Computed values

GaIr4MgSc2 [P4/mmm] | DFT (r2SCAN) | field gradient Vzz (Ir) 2.59 ×10²¹ V/m² | field gradient's asymmetry (Ir) 0.51
IrTa3Zr2 [P6_3/mmc] | DFT (r2SCAN) | field gradient's asymmetry (Ta) 0.71
OsTl2Cl6 [I4/mmm] | r2SCAN+rVV10 | field gradient Vzz (Os) 33.1 ×10²¹ V/m² | field gradient's asymmetry (Os) 0.00 | quadrupole coupling size (Os) 687 MHz | highest NQR line (Os) 344 MHz
1L-phosphorene/1L-MgAl2S4 | r2SCAN+rVV10 | interface dipole 0.119 eV